r2SCAN+rVV10 predicts that wurtzite AlN alloyed with Gd at 8.33% of the cation sites ((0001) layer, -3% biaxial strain, one quasi-random Al₄₄Gd₄N₄₈ structure, lowest polarization-inversion path found with no constraint on the path, 48 formula units) (remark: 4f levels left out) has a volume per cation at the transition state of 21.48 Å3, a c/a ratio at the transition state of 1.709 and a calculated bandgap energy (at the transition state) of 3.8 eV.
r2SCAN+rVV10//rev-vdW-DF2 predicts that Ru(CH₂CHCHCH₂)_ads → Ru_ads + CH₂CHCHCH₂_ads on ruthenium (101̄1) (remark: this method puts whole depositions too far uphill) has a Δ_rE for separately adsorbed species of -0.19 eV.
r2SCAN-D4/SMD//B3LYP-D4 gives Ge-H bond cleavage in GeH₂(SiH₃)-H (SiGe cluster model) by aqueous OH⁻ (1 M etchant, +3 explicit H2O, direct reaction, no adduct formed) (remark: this method missed its lab check; ωB97M-V's barriers for Ge and SiGe are far above those from measured etch rates) an overall free-energy barrier ΔG‡ (25 °C, largest climb from the reactants or any earlier minimum) of 119.2 kJ mol⁻¹ and a log₁₀(k_TST/s⁻¹) per bond (25 °C, [etchant] = 1 M) of -8.1.
r2SCAN + Boltzmann transport with a constant mean free path predicts that Nb₃Be₂ [P4/mbm, tetragonal] (DFT-r2SCAN optimised crystal structure) (remark: this method missed its lab check) has a Hall carrier density at 295 K from the absolute value of the average Hall coefficient of 2.85 ×10²² cm⁻³ and a carrier Hall mobility normalised to a mean free path of 1 nm at 295 K of 2.33 cm²/Vs.
HSE06 gives the C_{Al}-Oᵢ complex in alpha-alumina (most favourable atomic arrangement for each defect charge) (remark: not checked against measurements) an E_f(strained) − E_f(unstrained) for q = +1 at E_F = E_VBM, hydrostatic ΔV/V_0 = -1.5% of 230 meV, an E_f(strained) − E_f(unstrained) for q = +1 at E_F = E_VBM, hydrostatic ΔV/V_0 = +1.5% of -236 meV, a ΔE_form (-2% biaxial strain, (001) plane, q = +1, E_F at VBM) of 721 meV, a ΔE_form (+2% biaxial strain, (001) plane, q = +1, E_F at VBM) of -551 meV, a change in defect formation energy at -1% strain under uniaxial stress along [100] for charge state +1, most favorable orientation, Fermi level at the VBM of 108 meV and a change in defect formation energy at +1% strain under uniaxial stress along [100] for charge state +1, most favorable orientation, Fermi level at the VBM of -138 meV.
PBE0-D3(BJ) predicts that the gas-phase reaction MoCp2H2 + NH3 → MoCp2H(NH2) + H2 (remark: not checked against measurements) has a reaction enthalpy at 298 K of 81.0 kJ mol⁻¹ and a molar reaction entropy Δ_rS_m at 298 K and 1 bar of -22 J/(mol K).
r2SCAN+rVV10 gives the band of the bend of CH bonded to C and Si (the 3rd highest in wavenumber of 3 such; one mode per cell) at the reacting site after the step C2H2(g) → C2H2* (at the two atoms of one dimer (bare Si and bare Si)) on Si (001) (2×1 phase, H-capped elsewhere) (cell covering 2.4 square nanometres) (remark: not checked against measurements; this method's intensities are noisy on Si and Ge, and weak ones by twofold or more; the product may have lower forms) an IR intensity per cell with the field normal to the surface of 0.3 km/mol.
LDA predicts that La-doped anatase TiO₂ with 2 La substituting for Ti and 1 oxygen vacancy per 24 formula units (stress-free Pmm2 phase, lowest-energy configuration sampled) (remark: not checked against measurements; the anatase cell is partly reconstructed) has a calculated bandgap energy of 1.8 eV.